DFT results

a europium disilicide/silicon(110) Schottky junction, with Sb segregated at the interface was studied in r²SCAN with HSE06 band edges (remark: this method failed its lab check), where its electron barrier height equals 0.27 eV and its hole barrier height equals 0.84 eV.